Calculated properties

| compound | symmetry | system | functional | remark | result |
|---|---|---|---|---|---|
| monoclinic hafnium dioxide | P2₁/c | S-Zr pair (S_{O}–Zr_{Hf}), charge +1, spin 1/2, on the O site with 3 Hf at a mean 2.08 Å, about C1 symmetry, nucleus: S with 2 O at 2.35 to 2.58 Å, 3 Hf at 2.43 to 2.78 Å and 1 Zr at 2.89 Å, part of the defect and with the most spin | DD-PBE0 on HSE06 geometries | this charge is never the stable one | quadrupole coupling eQVzz/h of ³³S -32.2 MHz; net spin on the atom (in its Voronoi cell) 0.540 electrons |
| F/α-cristobalite SiO₂(101) at a coverage of 4.9 nm⁻² | - | etch step (*O)SiF3 + HF(g) + NH3(g) → *OH + NH3(g) + SiF4(g) (HF breaking the last Si-O back bond, with NH3 as the proton's relay; once the site has reacted with 2 HF), cell area 1.63 nm² | RPBE//r²SCAN+rVV10 | r2SCAN+rVV10 missed its lab check on barriers; a barrierless path may exist; a higher saddle may lie on the way; the saddle covers only a later part of the step | activation barrier (from the start of the path) 0.41 eV; transition-state energy (relative to the separated reactants) -0.30 eV; overall barrier (largest rise from any state to a later one, desorption included) 0.41 eV |